DFT results

| crystal | space group | system | theory | result |
|---|---|---|---|---|
| LaCu$_3$P$_2$ | C2/m | (100) facet, 13.2 Å film | HSE06 | density of states within about 0.2 eV of the Fermi energy 0.258 states/eV per atom |
| herzenbergite (SnS) | - | Ir on the Sn site, 1 in 16 | SCAN+rVV10 | total magnetic moment per cell 1.001 μ_B; largest on-site spin moment 0.491 μ_B |